DFT results

According to SevenNet-0 (machine-learned potential), the neutral point defect Va_{La} (next to 16 Al) in La2AuAl7 [P4mm] (pure-element reservoirs, 40-atom supercell) has a formation energy E_f of 3.06 eV.